Formula & Symmetry & Case & Method & Remark & Result \\
\hline
Al2Ga5PAs6 & R3m, #160 & - & PET-OMAD-S+D3(BJ) (machine-learned potential) & without LO-TO splitting & highest zone-center phonon 382 cm-1 \\
Sn3Si7 & I-4m2 & -1% biaxial strain in the (001) plane & MS1 & - & density of states within about 0.2 eV of the Fermi level 0.094 states/eV per atom; energy relative to the unstrained cell 2.423 meV/atom; mean in-plane stress, positive in tension -1.526 GPa \\
Al2CaTe4 & P4/nbm, #125 & (001) plane strained biaxially by +0.5% & PBEsol & - & calculated band gap 1.19 eV \\
AlZn2PdGd & Imm2, #44 & - & HSE06 & - & formation energy -0.58 eV/atom \\
In2Tl3I5 & C2/m, #12 & - & PET-MAD-S 1.6 (machine-learned potential) & - & formation energy -0.78 eV/atom \\
PbCd3Te4 & Pmm2, #25 & - & HSE06 & - & volume 38.3 Å³/atom \\
HgAsP & P3m1 & - & PBEsol & - & density 7.117 g/cm³; mean distance to the nearest neighbour 2.713 Å; lattice constant a 3.399 Å; mean distance from the As site to its 3 nearest neighbours 2.370 Å \\
Al2In2Sc3Zr & I4mm, #107 & - & PBEsol & - & density of states within about 0.4 eV of the Fermi level 0.826 states/eV per atom; shear modulus (Hill average) 50.42 GPa; Young's modulus (Hill average) 126.1 GPa; highest zone-centre vibration of the computed cell 294.2 cm⁻¹; energy of mixing from Zr2InAl and Sc2InAl in the P4/mmm structure 10.73 meV/atom; Poisson's ratio (Hill average) 0.251 \\
Ir3Ti & Pm-3m, #221 & in the TiNi3 lattice & PBEsol & without LO-TO splitting & highest zone-center phonon 368 cm-1 \\
GaAgMg2Te4 & I-42m, #121 & uniaxial strain ∥ [001]: +1.5% & HSE06 & - & lattice constant a 6.403 Å; lattice constant c 12.67 Å; density 4.711 g/cm³; mean distance to the nearest neighbour 2.702 Å; shortest distance from Mg to its first shell of neighbours 2.795 Å; longest distance from Mg to its first shell of neighbours 2.795 Å \\
ScPbSnI7 & Cm, #8 & - & rev-vdW-DF2 & doubtful & hole mass (harmonic mean over directions) 2.105 m_e \\
AlGaB2P4 & Amm2, #38 & (001) plane strained biaxially by -1% & HSE06 & - & longest distance from P to its first shell of neighbours 2.303 Å; strain normal to the (001) plane 0.589 % \\
Na4Br3I & Pm-3m & - & HSE06 & - & formation energy -1.66 eV/atom \\
In2P2S2Te5Se & P1, #1 & - & r²SCAN & - & volume 32.8 Å³/atom \\
Zn3HgS3Te & P3m1, #156 & - & HSE06 & - & calculated band gap 0.72 eV \\
Rh2MnSb & Fm-3m, #225 & in the MnCo2Sb lattice & r²SCAN & - & magnetic moment 1.23 μB/atom \\
ZnNaCl3 & R-3, #148 & - & PBEsol & - & formation energy -1.42 eV/atom \\
BiAg3Te4 & C2/m, #12 & - & PBEsol & without LO-TO splitting & highest zone-center phonon 161 cm-1 \\
SbScO3 & R3m, #160 & - & SOGGA11 & - & volume 16.0 Å³/atom \\
SnSi5 & I-4m2 & -1.5% uniaxial strain along [001] & r²SCAN & - & mean transverse strain 0.428 % \\
Ru2BaAsP & I4mm, #107 & - & HSE06 & - & density of states within about 0.2 eV of the Fermi level 0.251 states/eV per atom \\
Zn5Cu4 & I4/mmm & - & MACE-MPA-0 (machine-learned potential) & - & shear modulus (Hill average) 31.77 GPa; Young's modulus (Hill average) 86.23 GPa; elastic constant C11 159.0 GPa; elastic constant C12 52.75 GPa; elastic constant C13 95.18 GPa; elastic constant C33 105.0 GPa \\
In4SOTe4 & Imm2, #44 & - & PBEsol & doubtful & hole mass (harmonic mean over directions) 0.216 m_e \\
yttrium tantalate & Pnc2, #30 & in the ScTaO4 lattice & HSE06 & - & mean distance to the nearest neighbour 1.924 Å; mean distance from the Y site to its 6 nearest neighbours 2.200 Å \\